Ge6 N11 Y3 (111) (P4bm, No. 100) by DFT (r2SCAN) (remark: may be polar) -> surface energy 1.57 J/m²
Bi3 In5 (101) (I4/mcm, No. 140) by DFT (LDA) -> surface energy 0.47 J/m²
Li2NiGa (F-43m), (110) surface, no spin by DFT (r2SCAN) -> surface energy 1.04 J/m²
Al1 Cd1 Gd3 S7 (20-21) (P6₃, No. 173) by DFT (r2SCAN) -> surface energy 0.65 J/m²
KH (Fm-3m), (100) surface by DFT (r2SCAN) -> surface energy 0.16 J/m²
CaNiZn (P-62m), (20-21) surface, no spin by DFT (r2SCAN) -> surface energy 0.93 J/m²
Ca2 P3 Pt7 Sc1 (114) (I-4m2, No. 119) by DFT (r2SCAN) -> surface energy 1.33 J/m²
B4 O7 Pb1 (010) (Pmn2₁, No. 31) by r²SCAN+rVV10 -> surface energy 1.02 J/m²
Ag1 In4 Sr1 (150) (Cmcm, No. 63) by DFT (r2SCAN) -> surface energy 0.61 J/m²
Cu5 Ti1 (311) (F-43m, No. 216) by DFT (r2SCAN) -> surface energy 1.76 J/m²
Er1 Tb6 Te8 (100) (Fm-3m, No. 225) by DFT (r2SCAN) -> surface energy 0.45 J/m²
Li5Mg2Ag5 (C2/m), (201) surface by DFT (r2SCAN) -> surface energy 0.74 J/m²
Sc2TeS2 (Fddd), (100) surface by DFT (r2SCAN) -> surface energy 0.46 J/m²
SnTe5 (P2/m), (10-2) surface by r²SCAN+rVV10 (remark: perhaps lowered by a distortion) -> surface energy 0.29 J/m²
C6 F6 N4 O2 (001) (P2₁/c, No. 14) by r²SCAN+rVV10 -> surface energy 0.16 J/m²
Cu2 O3 (10-14) (R-3c, No. 167) by r²SCAN+U (remark: may be polar) -> surface energy 1.30 J/m²
Mn1 Rh1 Sb6 (010) (C2/m, No. 12) by DFT (r2SCAN) -> surface energy 0.67 J/m²
Bi2 Sr1 Zn1 (112) (I4/mmm, No. 139) by DFT (PBEsol) -> surface energy 0.59 J/m²
K1 N4 Sr1 (111) (C2/m, No. 12) by r²SCAN+rVV10 -> surface energy 0.41 J/m²
hexagonal La(OH)3 (P63/m), (11-20) surface by DFT (r2SCAN) -> surface energy 0.45 J/m²
La2NiTiO6 (P21/c), (11-3) surface by r²SCAN+U (remark: perhaps lowered by a distortion) -> surface energy 1.21 J/m²
Ta3 W4 (107) (I4/mmm, No. 139) by DFT (r2SCAN) -> surface energy 3.15 J/m²
O2 Ru1 (100) (I4₁/amd, No. 141) by DFT (r2SCAN) -> surface energy 1.09 J/m²
Hf2CuGa3 (Cm), (111) surface by DFT (r2SCAN) -> surface energy 1.57 J/m²
Ge1 O2 (310) (I-42d, No. 122) by DFT (r2SCAN) -> surface energy 0.99 J/m²
Ag2 S3 Si1 (001) (P2₁/c, No. 14) by DFT (r2SCAN) -> surface energy 0.22 J/m²
Al4 La1 Y1 (100) (F-43m, No. 216) by DFT (r2SCAN) -> surface energy 1.33 J/m²
Al2 C1 S1 (112) (I-42d, No. 122) by r²SCAN+rVV10 (remark: may be polar) -> surface energy 2.34 J/m²
As3 Be2 Ge2 P1 (30-1) (C2, No. 5) by r²SCAN+rVV10 -> surface energy 1.15 J/m²
Cs1 Cu1 Se3 Zr1 (011) (Cmcm, No. 63) by DFT (r2SCAN) -> surface energy 0.36 J/m²
Lu1 N2 W1 (102) (Pnma, No. 62) by r²SCAN+rVV10 -> surface energy 2.59 J/m²
Al1 Bi1 Cd1 Te1 (01-15) (R3m, No. 160) by DFT (PBEsol) -> surface energy 0.45 J/m²